DFT (r2SCAN) gives calcite-type iron(III) borate (+2% uniaxial strain along [0001], other dimensions held) a net spin moment of 0.00 μB/atom. MACE-MPA-0 (machine-learned potential) predicts that Fe₆SnGe [P4/mmm, #123] has a Hill-averaged shear modulus GH of 57.35 GPa, a Young's modulus E in the Hill approximation of 152.8 GPa, a second-order elastic constant C11 of 192.4 GPa, a second-order elastic constant C12 of 129.5 GPa, a second-order elastic constant C13 of 138.5 GPa and a second-order elastic constant C33 of 173.5 GPa. DFT (PBEsol) gives Rh3Pb2S2 [R-3m] (-0.8% biaxial strain in the (0001) plane) a cell volume per atom of 18.3 Å³/atom. SevenNet-0 (machine-learned potential) predicts that ZnIrF₆ [R3̄, #148] has a cell volume per atom of 13.6 Å³/atom. MACE-MPA-0 (machine-learned potential) predicts that Re₃PtS₄Te₄ [R3m, #160] has a Hill-averaged shear modulus GH of 19.40 GPa, a Young's modulus E in the Hill approximation of 50.76 GPa, a second-order elastic constant C11 of 98.07 GPa, a second-order elastic constant C12 of 43.70 GPa, a second-order elastic constant C13 of 24.80 GPa and a second-order elastic constant C33 of 48.49 GPa. DFT (r2SCAN) gives Ba₅Bi₂OTe [P4/mmm, #123] a second-order elastic constant C13 of 17.32 GPa, a second-order elastic constant C33 of 58.37 GPa, a second-order elastic constant C44 of 15.16 GPa, a VRH Poisson's ratio of 0.254, a polycrystalline P-wave velocity of 3.176 km s⁻¹ and a vt (polycrystal) of 1.824 km s⁻¹. rev-vdW-DF2 predicts that Hf₄TiS₄Se₆ [P3m1, #156] has a formation enthalpy of -1.45 eV/atom. DFT (r2SCAN) predicts that B19 WIr has a density of states within about 0.2 eV of the Fermi energy of 0.594 states/eV per atom and a mean Fermi speed of 5.677 10⁵ m/s. DFT (r2SCAN) gives Cs2CuNiCl6 [P-3m1] (remark: doubtful) a spin polarization near the Fermi level of -100 %. mBEEF predicts that Hf₄Fe₃Co [Pmmm, #47] (remark: doubtful: it includes the strain energy of another functional's geometry) has a formation enthalpy of -0.39 eV/atom. DFT (r2SCAN) gives Mg2CdGe4O7 [R3m] a density of states within about 0.4 eV of the Fermi energy of 0.218 states/eV per atom. SOGGA11 predicts that Cs2NaTiCl6 [Fm-3m] (at 6 GPa) (remark: doubtful: the average over energy may be far from the value at the Fermi level itself, and can even change the other way) has a density of states within about 0.2 eV of the Fermi energy of 0.800 states/eV per atom. MACE-MPA-0 (machine-learned potential) gives La₂PdZnP₂O₂ [P4̄m2, #115] a formation enthalpy of -1.93 eV/atom. hybrid DFT (HSE06) gives BaSrScBiO₆ [R3, #146] an a-axis length of 5.871 Å, a lattice parameter c of 14.30 Å, a theoretical density of 6.707 g/cc and an average nearest-neighbor distance ⟨dNN⟩ of 2.197 Å. hybrid DFT (HSE06) predicts that Ba2MnB2O6 [R-3m] (remark: not the ground state) has a net spin moment of 0.45 μB/atom. AM05 predicts that NaPbCoH₆ [F4̄3m, #216] has a formation enthalpy of -0.03 eV/atom. DFT (LDA) predicts that NiSbSe₄ [C2/m, #12] (at 2 GPa) has a calculated band gap Eg of 0.00 eV. DFT (PBEsol) gives Sn₃CuAg₂ [R3̄c, #167] a compression modulus of 81 GPa. rev-vdW-DF2 predicts that In3B3N4As2 [Amm2] has a formation enthalpy of 0.04 eV/atom. hybrid DFT (HSE06) gives K₃TaSeTe₃ [R3m, #160] a CBM effective mass of 0.97 m_e. HSE12+SOC gives Sn3Ge2Pb7 [P3m1] a calculated band gap Eg of 0.00 eV. hybrid DFT (HSE06) predicts that YSc₄Pt₅ [P4/mmm, #123] has a calculated band gap Eg of 0.00 eV. r2SCAN+D3(BJ) gives W₃S₂Se₄ [P3m1, #156] (+1% uniaxial strain along [11-20]) a cell volume per atom of 20.4 Å³/atom. DFT (r2SCAN) predicts that Ta2WGe2 [P4/mbm] (-3% biaxial strain in the (001) plane) has a density of states within about 0.2 eV of the Fermi energy of 0.493 states/eV per atom, an E_strain of 33.49 meV per atom and an average in-plane normal stress (+ tensile, − compressive) of -11.11 GPa. DFT (PBEsol) predicts that Ti₂P₂O₉ [P2₁/c, #14] (+0.8% uniaxial strain along [010]) has a calculated minimum direct band gap of 3.099 eV. DFT (PBEsol) gives TaRu3O8 [C2/m] (at 5 GPa) a density of states within about 0.4 eV of the Fermi energy of 0.688 states/eV per atom. HSE06@PBE predicts that Mg₂Cd₃ZnS₆ [P2/m, #10] has a calculated band gap Eg of 1.14 eV. TPSSh predicts that AgC₂N₃ (silver(I) dicyanamide) [Cmcm, #63] (-1% uniaxial strain along [001]) has a calculated band gap Eg of 3.88 eV. HSE06+D3 predicts that C₄H₂₀B₄Cl₂N₂O₆ [P1̄, #2] (at 1 GPa) has an a-axis length of 5.053 Å, a unit-cell parameter b of 8.525 Å, a theoretical density of 1.518 g/cc, an average nearest-neighbor distance ⟨dNN⟩ of 1.150 Å, a minimum first-shell distance around Cl of 2.048 Å and a maximum first-shell Cl–neighbour separation r_max of 2.142 Å. DFT (LDA) gives Y2Ge3Si2 [C2/m] (remark: doubtful: it includes the strain energy of another functional's geometry) a formation enthalpy of -0.51 eV/atom. DFT (LDA) predicts that TaTi2C [Cmmm] (remark: doubtful: it includes the strain energy of another functional's geometry) has a formation enthalpy of -0.44 eV/atom. rVV10 predicts that Pu₂Ni [P6̄2m, #189] (remark: not the ground state; doubtful: it includes the strain energy of another functional's geometry) has a formation enthalpy of -0.13 eV/atom.